Crystal & Case & Theory & Remark & Gas-phase electronic part of the Gibbs energy barrier at 25 °C [kJ/mol] & Continuum solvation part of the Gibbs energy barrier at 25 °C [kJ/mol] & Zero-point part of the Gibbs energy barrier at 25 °C [kJ/mol] & Thermal enthalpy part of the Gibbs energy barrier at 25 °C [kJ/mol] & Entropic (-TΔS) part of the Gibbs energy barrier at 25 °C [kJ/mol] \\
\hline
Ge–H bond cleavage in Ge(OH)$_{3}$-H by F⁻ in aqueous solution & microsolvated by 3 extra waters, 1 mol/L etchant, associative route & ωB97M-V/SMD//B3LYP-D4 & this method missed its lab check; ωB97M-V's barriers for Ge and SiGe are far above those from measured etch rates & -2.4 & 97.8 & -6.0 & -6.1 & 65.9 \\
aqueous cleavage of the Ga-O bond of Ga(OH)2(H2O)-OSn(OH)3 (a cluster model of an oxide of In, Ga, Zn or Sn, such as IGZO or ITO) by HF with H3O⁺ & pathway with the new ligand coordinating to the metal first, 3 additional explicit waters, preformed etchant complex at 1 mol/L & ωB97M-V/SMD//B3LYP-D4 & this method missed its lab check; the metal has fewer neighbors than in many solids, so may react far more easily than its film; the metal may hold too few waters; ωB97M-V's barriers on metals are below measured ones; forms with a further bridge, which can be much lower, were left out & 29.8 & 2.8 & -4.7 & -0.3 & -0.6 \\
HCl-induced splitting of InF$_{2}$(H$_{2}$O)-OIn(OH)$_{2}$(H$_{2}$O) (In$_{2}$O$_{3}$ model cluster) at its In–O bond under aqueous conditions & pathway with the new ligand coordinating to the metal first, 3 additional explicit waters, preformed etchant complex at 1 mol/L & ωB97M-V/SMD//B3LYP-D4 & this method missed its lab check; the metal has fewer neighbors than in many solids, so may react far more easily than its film; the metal may hold too few waters; ωB97M-V's barriers on metals are below measured ones; forms with a further bridge, which can be much lower, were left out & 14.9 & 38.3 & -2.4 & -3.4 & 6.0 \\
aqueous-phase Si-O bond scission by HF in the SiGe oxide model cluster SiF$_{3}$-OGe(OH)$_{3}$ & microsolvated by 3 extra waters, 1 mol/L etchant, associative route & ωB97M-V/SMD//B3LYP-D4 & this method missed its lab check & -11.5 & -23.9 & 10.2 & -3.2 & 61.0 \\
aqueous cleavage of the Sn-O bond of Sn(OH)3-OIn(OH)2(H2O) (a cluster model of an oxide of In, Ga, Zn or Sn, such as IGZO or ITO) by F⁻ & 3 additional explicit H₂O, etchant at 1 mol L⁻¹, path starting with binding of the new group at the metal center & ωB97M-V/SMD//B3LYP-D4 & this method missed its lab check; the metal has fewer neighbors than in many solids, so may react far more easily than its film; the metal may hold too few waters; ωB97M-V's barriers on metals are below measured ones; forms with a further bridge, which can be much lower, were left out & 78.1 & -34.4 & -2.2 & -0.2 & -0.3 \\
HF/H$_{3}$O⁺ pathway for Si–O cleavage of the SiO_xN_y model cluster Si(OSiH$_{3}$)$_{2}$(NH$_{2}$)-OSiH$_{3}$ in water & extra explicit H2O: 3, etchant: 1 mol/L, preassociated, mechanism: associative & ωB97M-V/SMD//B3LYP-D4 & this method missed its lab check; probably overstates the barrier, as another protonated group would leave first & 28.3 & 12.6 & -3.2 & -0.3 & 1.5 \\
silicon nitride wet-etch step in which water, aided by NH$_{3}$, cleaves the Si-N bond of the model cluster Si(NH$_{2}$)$_{3}$-N(SiH$_{3}$)$_{2}$ in aqueous solution & microsolvated by 3 extra waters, 1 mol/L etchant, associative route & ωB97M-V/SMD//B3LYP-D4 & this method missed its lab check; ωB97M-V's Si-N barriers are far below those from measured etch rates & 35.1 & -40.9 & 15.5 & -10.1 & 76.0 \\
aqueous cleavage of the Si-O bond of Si(OH)2-O in the ring Si(OH)2O(Si(OH)2O)3 (a cluster model of SiO2) by water & associative mechanism, in pure water, 3 extra water molecules treated explicitly & ωB97M-V/SMD//B3LYP-D4 & this method missed its lab check & 118.9 & -37.6 & -4.3 & -5.0 & 9.8 \\
aqueous cleavage of the Si-Si bond of Si(SiH3)(CH3)(OH)-SiH3 (a cluster model of silicon with carbon) by F⁻ & microsolvated by 3 extra waters, 1 mol/L etchant, associative route & ωB97M-V/SMD//B3LYP-D4 & this method missed its lab check & -82.9 & 78.6 & 7.4 & -1.3 & 56.3 \\
the aqueous cleavage of the Si-Si bond of SiH2(OH)-SiF3 (a cluster model of silicon) by water & 3 further explicit waters, in pure water, associative path & ωB97M-V/SMD//B3LYP-D4 & this method missed its lab check & 47.0 & -47.4 & 6.5 & -0.3 & 43.4 \\
HF-induced splitting of GeH(SiH$_{3}$)(OH)-SiH$_{3}$ (SiGe model cluster) at its Ge–Si bond under aqueous conditions & microsolvated by 3 extra waters, 1 mol/L etchant, associative route & ωB97M-V/SMD//B3LYP-D4 & this method missed its lab check; ωB97M-V's barriers for Ge and SiGe are far above those from measured etch rates & 141.0 & -22.7 & -10.5 & 0.8 & 47.9 \\
the aqueous cleavage of the Si-O bond of Si(CH3)(OH)2-OH (a cluster model of a low-k organosilicate) by HF & 3 further explicit waters, etchant at 1 mol/L, associative path & ωB97M-V/SMD//B3LYP-D4 & this method missed its lab check & 0.3 & 13.9 & 8.4 & -2.5 & 53.7 \\
aqueous-phase scission of the tin–oxygen bond in Sn(OH)$_{3}$-OSn(OH)$_{3}$ (a molecular model for SnO$_{2}$) by the F⁻ ion & no further explicit waters, etchant at 1 mol/L, a path on which the metal first binds the new group & ωB97M-V/SMD//B3LYP-D4 & this method missed its lab check; the metal has fewer neighbors than in many solids, so may react far more easily than its film; the metal may hold too few waters; with so few waters the separated reactants lie too high, so the etchant seems too reactive; ωB97M-V's barriers on metals are below measured ones; forms with a further bridge, which can be much lower, were left out & 123.9 & -10.7 & -2.9 & -2.0 & 2.9 \\
Si–N bond cleavage in the silicon nitride cluster model SiF$_{3}$-N(SiH$_{3}$)$_{2}$ by HF with HCl in aqueous solution & extra explicit H2O: 3, etchant: 1 mol/L, preassociated, mechanism: associative & ωB97M-V/SMD//B3LYP-D4 & this method missed its lab check; ωB97M-V's Si-N barriers are far below those from measured etch rates & -26.2 & -3.8 & 14.2 & 0.5 & 55.5 \\
the aqueous oxidation of the Si-Ge bond of Si(OH)3-GeH3 (a cluster model of SiGe) by HO2⁻ & 3 further explicit waters, etchant at 1 mol/L, multistep oxidation & ωB97M-V/SMD//B3LYP-D4 & this method missed its lab check; ωB97M-V's barriers for Ge and SiGe are far above those from measured etch rates & 11.2 & 20.7 & -1.1 & -3.7 & 12.2 \\
the aqueous cleavage of the B-O bond of B(OH)2-OSi(OH)3 (a cluster model of borosilicate glass) by water (helped by NH3) & 3 further explicit waters, etchant at 1 mol/L, associative path & ωB97M-V/SMD//B3LYP-D4 & this method missed its lab check & -46.0 & 18.4 & 10.3 & -3.5 & 61.6 \\
the aqueous cleavage of the Si-O bond of SiF3-OSi(OH)3 (a cluster model of SiO2) by HF2⁻ & 3 further explicit waters, etchant at 1 mol/L, associative path & ωB97M-V/SMD//B3LYP-D4 & this method missed its lab check & 59.2 & -41.5 & 1.3 & -1.8 & 6.5 \\
aqueous cleavage of the Si-O bond of Si(OCH3)2(CH=CH2)-OCH3 by OH⁻ & microsolvated by 3 extra waters, 1 mol/L etchant, associative route & ωB97M-V/SMD//B3LYP-D4 & this method missed its lab check & -30.5 & 30.5 & 10.5 & -3.2 & 61.9 \\
splitting of the silicon–hydrogen bond of Si(GeH$_{3}$)$_{2}$(SiH$_{3}$)–H (a cluster mimicking SiGe) by the OH⁻ anion in water & microsolvated by 3 extra waters, 1 mol/L etchant, associative route & ωB97M-V/SMD//B3LYP-D4 & this method missed its lab check & -65.4 & 83.4 & 4.0 & -2.7 & 59.7 \\
the aqueous cleavage of the Si-O bond of Si(CH3)3-OSi(OH)3 (a cluster model of a silylated oxide or low-k film) by water (helped by acetic acid) & 3 further explicit waters, etchant at 1 mol/L, direct path with no adduct & ωB97M-V/SMD//B3LYP-D4 & this method missed its lab check & 57.5 & -20.7 & -1.3 & 1.6 & 52.1 \\
aqueous cleavage of the Si-O bond of Si(CH3)3-OSi(OH)3 (a cluster model of a silylated oxide or low-k film) by H2SO4 & 3 more waters included explicitly, 1 mol dm⁻³ etchant with its components already associated, proceeds directly with no adduct & ωB97M-V/SMD//B3LYP-D4 & this method missed its lab check & -41.2 & 68.4 & 10.5 & 0.7 & 56.7 \\
the aqueous cleavage of the Ge-Si bond of GeH2(SiH3)-SiH3 (a cluster model of SiGe) by F⁻ & 3 further explicit waters, etchant at 1 mol/L, direct path with no adduct & ωB97M-V/SMD//B3LYP-D4 & this method missed its lab check; ωB97M-V's barriers for Ge and SiGe are far above those from measured etch rates & 50.5 & 62.0 & 2.5 & -0.1 & 53.6 \\
reaction in which HF$_{2}$⁻, accompanied by NH$_{4}$⁺, splits the Si–N bond of the silicon nitride model fragment SiF$_{3}$-NHSiH$_{3}$ in an aqueous medium & extra explicit H2O: 3, etchant: 1 mol/L, preassociated, mechanism: associative & ωB97M-V/SMD//B3LYP-D4 & this method missed its lab check; rough, as its top isn't a saddle; ωB97M-V's Si-N barriers are far below those from measured etch rates & 5.3 & 50.8 & -13.7 & 4.9 & -13.2 \\
acidic hydrolysis of the SiC or SiCO cluster model SiF$_{3}$-CH$_{2}$SiH$_{3}$ at its Si–C bond by H$_{3}$O⁺ in the aqueous phase & microsolvated by 3 extra waters, 1 mol/L etchant, associative route & ωB97M-V/SMD//B3LYP-D4 & this method missed its lab check; probably too high, as the hydronium must stay beside the bond & 157.3 & -43.2 & 6.2 & -6.8 & 68.5 \\